Simulation summary

We ran DFT (PBEsol) on InVNbC in P-3m1, No. 164 (remark: without LO-TO splitting) and found that its highest Γ-point phonon frequency is 683 cm-1.